DFT results

RPBE//rev-vdW-DF2 gives the bond scission of adsorbed SiHF3 that gives SiF3* and H* on tungsten (110) (remark: it probably has a faster way to split; no saddle was found on the path; the top lies below the separated reactants or products) a barrier along the proposed path, relative to the gas-phase reactant of 0.11 eV.

RPBE//rev-vdW-DF2 predicts that the reaction AlH3(N(CH3)3)* → AlH3* + N(CH3)3* on Al-terminated θ-CuAl2(001) precovered with 8.2 Cl per nm² (surface cell area 1.46 nm²) (remark: the surface itself rearranges; any barrier to entering the layer is left out; no saddle, and the path may rise further) has a barrier along the proposed path, relative to the gas-phase reactant of 0.18 eV.